First-principles data

We ran r2SCAN+rVV10 on a top Cu atom (originally bonded to 4 Cl) carrying 1 OCH3 (the surface has 1 Cl fewer) on CuCl2(001) (1.67 nm² cell) (remark: a lower magnetic state may exist) and found that its atoms-in-molecules (AIM) Bader charge of Cu is 1.06 e, its overall QTAIM (Bader) charge of the ligands is -0.51 e, its outward shift of the Cu atom is -0.08 Å, its minimum bond length of the Cu atom to the surface is 2.27 Å and its remaining surface coordination of the Cu atom, ligands excluded is 3.

We ran DFT-r2SCAN on a Cu interstitial (Cu(i)) in C-type dysprosium(III) oxide (remark: this charge state isn't settled) and found that its Bader charge of the Cu atom in charge state +3 is 1.15 e, its Bader charge of the Cu atom in charge state +2 is 0.96 e, its Bader charge of the Cu atom in charge state +1 is 0.55 e, its Bader charge of the Cu atom in charge state -1 is -0.44 e and its Bader charge of the Cu atom in charge state -2 is -0.80 e.